Calculated properties

| crystal | system | method | remark | S at carrier concentration 1e+18 cm⁻³ and T = 300 K [μV K⁻¹] | S at carrier concentration 1e+19 cm⁻³ and T = 300 K [μV K⁻¹] | S at carrier concentration 1e+20 cm⁻³ and T = 300 K [μV K⁻¹] | S at carrier concentration 1e+21 cm⁻³ and T = 300 K [μV K⁻¹] |
|---|---|---|---|---|---|---|---|
| anhydrite (CaSO4) | holes in the valence band | HSE06 with spin–orbit coupling | - | 712 | 513 | 318 | 147 |
| 3R-WSe2 | holes in the valence band | r2SCAN with spin–orbit coupling | The undoped crystal's own electrons and holes change the coefficient by 10 μV/K or more up to 10¹⁸ per cm³ at 900 K, and the second set's often at heavier doping and lower temperature too. Those values hang on the gap, and on giving electrons and holes the same relaxation time. r2SCAN usually makes a gap too narrow. HSE06 gives these bands a gap of 1.36 eV | 474 | 281 | 129 | 37 |